{"compound": "a free-standing (101) film of 8 cation layers cut from polar orthorhombic (Pca21) HfO2", "system": "polar axis c, with 1 × (O replaced by NH) on each face per 36 Å² cell", "method": "r2SCAN on r2SCAN+rVV10 geometries", "remark": "not checked against measurements; includes the effect of the field from its faces' net charge; it may have no barrier to the lower form; only metastable", "surface excess energy per unit area, averaged over the top and bottom surfaces and referenced to the crystal and free NH3 and H2O at 0 K [J/m^2]": 2.533, "E_form referenced to monoclinic P21/c bulk and free molecular NH3 and H2O at 0 K [meV per cation]": 781.0, "E(products) − E(reactants) per O replaced by NH when the bare slab reacts with NH3 and liberates H2O [eV]": 0.988}